Computed values

Crystal; Space group; Functional; Result
orthorhombic Ru₃Mo; #44; DFT (r2SCAN); "closest Mo–Ru contact distance 2.65 Å; shortest Ru–Ru bond length 2.67 Å"
monoclinic K₄(H₆TeO₆)(P₄O₁₂)·2H₂O; #15; r2SCAN shifted to the HSE06 gap; "photon energy at which the direct absorption coefficient reaches 1 μm⁻¹ 6.38 eV; calculated optical absorption onset relative to E_g 0.44 eV; photon energy at which the direct absorption coefficient reaches 10 μm⁻¹ 6.99 eV; direct optical absorption coefficient α at λ = 589 nm 0.00 per μm; limiting efficiency of a 0.5-micrometre-thick solar cell based on the direct absorption spectrum 0.0 %"
monoclinic BiY₂K₃S₆; #12; r2SCAN+rVV10; "avg. Bader vol. (K) 20.7 Å3; avg. Bader vol. (Y) 14.6 Å3; avg. Bader vol. (Bi) 21.9 Å3; avg. Bader vol. (S) 33.0 Å3"
orthorhombic Bi₂AgSbS₅; #36; r2SCAN+rVV10 shifted to the HSE06 gap; "refractive index extrapolated to infinite wavelength 3.42; optical dielectric constant 11.7; real part of the complex refractive index at 589 nm 4.20; static electronic birefringence 0.325; refractive-index anisotropy at 589 nm 0.840; photon energy at which the direct absorption coefficient reaches 1 μm⁻¹ 1.17 eV"